Calculated properties

With PBE+D3(BJ), we obtain for SnMg2SiO6 (R3, no. 146) ([0001] axis strained uniaxially by +3.6%) a calculated band gap E_g of 3.53 eV.